Simulation summary

Calculations on the reaction Ru(chd)(CO)3* → Ru(cyclo[CH2CHCHCHCHCH])(CO)3* + H* on Ru(10-15) precovered with 5.9 O per nm² (1.69 nm² cell, chd: 1,3-cyclohexadiene) with rev-vdW-DF2 (remark: this method missed its lab check on clean surfaces' barriers; the layer rearranges into a higher form than its reference, and a lower one may exist; the search may have missed a lower arrangement of the layer) yield a transition-state energy relative to the gas-phase reactant of -1.30 eV.